O vacancy near the amorphous SiO2/amorphous InGaZnO4 interface, 0.7 Å deep in a-InGaZnO4, measured from interface 2; r2SCAN meta-GGA (remark: one site in one model; one charge is only metastable; the glass itself may hold the carrier; includes a wider rearrangement of the stack; an unsure charge correction; a lower structure may be missing; the same calculation in HSE06 missed its lab check); +2/0 trap level above the valence band edge of amorphous InGaZnO4: 2.39 eV